Simulation summary

At the r2SCAN meta-GGA level, interstitial H in a non-crystalline In-Sn-Zn mixed oxide (In:Sn:Zn = 4:1:1 by moles of metal) (site-averaged, O coordination: 1 In + 1 Sn + 1 Zn) (remark: a learned potential made the glass; not checked against measurements) shows an energy relative to the average O site (charge +1) of -0.11 eV.
According to r2SCAN meta-GGA, interstitial H in a non-crystalline In-Sn-Zn mixed oxide (In:Sn:Zn = 1:1:1 by moles of metal) (mean for O sites in Sn1Zn3 coordination) (remark: a learned potential made the glass; not checked against measurements) has an energy relative to the average O site (charge +1) of -0.15 eV.
At the r2SCAN meta-GGA level, an H interstitial in amorphous In-Ga-Sn-Zn-O with atomic ratio In:Ga:Sn:Zn = 2:1:1:2 (site-averaged, O coordination: 1 In + 2 Sn + 1 Zn) (remark: a learned potential made the glass; not checked against measurements) shows an energy relative to the average O site (charge +1) of 0.41 eV.
According to r2SCAN meta-GGA, interstitial H in amorphous In-Ga-Sn oxide (In:Ga:Sn = 4:1:1) (mean over O sites bonded to 1 In + 2 Sn) (remark: a learned potential made the glass; not checked against measurements) has an energy relative to the average O site (charge +1) of 0.03 eV.